{"compound": "lone Pt adatom on suspended monolayer graphene with a Stone-Wales defect", "system": "where it lands, in a periodic sheet of 72 atoms", "method": "r²SCAN+rVV10", "φ on the metal-atom side [eV]": 4.13}
{"compound": "pseudomorphic Zr on Ti(0001)", "system": "3 monolayers", "method": "r²SCAN+rVV10", "remark": "the slab's magnetism may be an artefact", "work function (WF) [eV]": 4.49, "d_min between first-ML atoms and substrate Ti [angstrom]": 3.07, "size of the outermost atomic layer's Hirshfeld spin moment, per atom [μB]": 0.50, "d-band centre of the outermost atomic layer, referenced to the Fermi energy [eV]": 1.68}
{"compound": "clean NiSi(010) (Pnma setting, b the shortest axis)", "system": "full inhibitor layer of butanethiol (bound by BuSH → C4H9S* + H*), 1.13 nm² cell, 4.4 molecules per nm²", "method": "r²SCAN+rVV10", "remark": "the slab has a lower form", "surface work function [eV]": 3.22}
{"compound": "an adlayer of Cp on Al/Ni-terminated NiAl(110)", "system": "0.94 nm² cell", "method": "rev-vdW-DF2", "work function at an adsorbate density of 4.3 nm⁻² [eV]": 3.94, "layer-averaged Bader charge of the adsorbates at a surface density of 4.3 nm⁻² [e]": -0.67, "work function at an adsorbate density of 5.3 nm⁻² [eV]": 4.28, "layer-averaged Bader charge of the adsorbates at a surface density of 5.3 nm⁻² [e]": -0.65}
{"compound": "MoSi2", "space_group": "I4/mmm", "system": "free-standing 1.17 nm thick (001) film, 9 atomic layers, both faces Si-terminated and cut 1.29 Å above the next Mo layer, with 9.7 O atoms/nm² adsorbed in an ordered layer on the top face", "method": "PBEsol on rescaled r²SCAN geometries", "remark": "this method missed its lab check on elements' work functions; partly reconstructed from the ideal cut", "mean work function φ (upper and lower surfaces) [eV]": 4.73}
{"compound": "W(110) (clean surface)", "system": "full inhibitor layer of benzaldehyde (bound by benzaldehyde → C7H5O* + ½ H2), 1.48 nm² cell, 2.0 molecules per nm²", "method": "r²SCAN+rVV10", "surface work function [eV]": 3.84}
{"compound": "Me-amd/Ru(10-15) adlayer system", "system": "1.35 nm² cell, Me-amd: N,N'-dimethylacetamidinate", "method": "rev-vdW-DF2", "remark": "at best metastable in rev-vdW-DF2; a forced packing, past saturation", "work function at an adsorbate density of 5.9 nm⁻² [eV]": 3.18, "layer-averaged Bader charge of the adsorbates at a surface density of 5.9 nm⁻² [e]": -0.41}
{"compound": "cubic ruthenium monosilicide", "space_group": "No. 221", "system": "free-standing 0.41 nm thick (110) film, 2 atomic layers", "method": "r2SCAN meta-GGA", "remark": "this method missed its lab check on elements' work functions", "WF [eV]": 4.76}
{"compound": "an adlayer of CHC on Ir(111)", "system": "1.03 nm² cell", "method": "rev-vdW-DF2", "remark": "the surface itself rearranges; at best metastable in rev-vdW-DF2; lies above a mixture of thinner and denser layers in rev-vdW-DF2", "work function at an adsorbate density of 7.8 nm⁻² [eV]": 4.28, "layer-averaged Bader charge of the adsorbates at a surface density of 7.8 nm⁻² [e]": -0.41}
{"compound": "pseudomorphic platinum on a bare WC (0001) surface terminated by tungsten", "system": "2 monolayers", "method": "r²SCAN+rVV10", "work function (WF) [eV]": 5.75, "d_min between first-ML atoms and substrate W [angstrom]": 2.67, "QTAIM (Bader) charge per atom of the first layer [e]": -0.37, "size of the outermost atomic layer's Hirshfeld spin moment, per atom [μB]": 0.00, "d-band centre of the outermost atomic layer, referenced to the Fermi energy [eV]": -1.92}
{"compound": "orthorhombic titanium monosilicide", "space_group": "No. 62", "system": "free-standing 1.09 nm thick (010) film, 6 atomic layers", "method": "r2SCAN meta-GGA", "remark": "this method missed its lab check on elements' work functions", "WF [eV]": 3.95}
{"compound": "tetragonal titanium aluminide", "space_group": "No. 123", "system": "free-standing 0.23 nm thick (111) film, indices of the four-atom cell, 1 atomic layer", "method": "r2SCAN meta-GGA", "remark": "this method missed its lab check on elements' work functions; magnetic here, unlike the bulk, perhaps spuriously", "WF [eV]": 4.24}
{"compound": "adlayer of iPr-amd on Cu(111)", "system": "1.41 nm² cell, iPr-amd: N,N'-diisopropylacetamidinate", "method": "rev-vdW-DF2", "remark": "the surface itself rearranges; at best metastable in rev-vdW-DF2; a forced packing, past saturation", "work function at an adsorbate density of 2.8 nm⁻² [eV]": 3.13, "layer-averaged Bader charge of the adsorbates at a surface density of 2.8 nm⁻² [e]": -0.53}
{"compound": "Br adatom overlayer on Mo(321)", "system": "1.11 nm² cell", "method": "rev-vdW-DF2", "work function at an adsorbate density of 0.9 nm⁻² [eV]": 4.59, "layer-averaged Bader charge of the adsorbates at a surface density of 0.9 nm⁻² [e]": -0.52, "work function at an adsorbate density of 2.7 nm⁻² [eV]": 4.77, "layer-averaged Bader charge of the adsorbates at a surface density of 2.7 nm⁻² [e]": -0.51, "work function at an adsorbate density of 4.5 nm⁻² [eV]": 4.67, "layer-averaged Bader charge of the adsorbates at a surface density of 4.5 nm⁻² [e]": -0.51}
{"compound": "pseudomorphically strained Zn thin film on an adsorbate-free TiN(100) substrate", "system": "2 monolayers", "method": "r²SCAN+rVV10", "work function (WF) [eV]": 4.36, "d_min between first-ML atoms and substrate N [angstrom]": 2.13, "QTAIM (Bader) charge per atom of the first layer [e]": 0.07, "size of the outermost atomic layer's Hirshfeld spin moment, per atom [μB]": 0.00}
{"compound": "cubic aluminum", "space_group": "No. 225", "system": "free-standing 0.76 nm diameter [110] nanowire, 8 atoms per repeat", "method": "RPBE on rescaled r²SCAN geometries", "remark": "this method missed its lab check on elements' work functions", "WF [eV]": 4.19}